1. Ge at the (21-31) twin boundary in hcp Ru, substituting for Ru 0.9 Å from the boundary plane, one solute atom per 0.93 nm²: r²SCAN (remark: this method missed its lab check) E_seg relative to a substitutional site in bulk Ru (negative if bound) -1.05 eV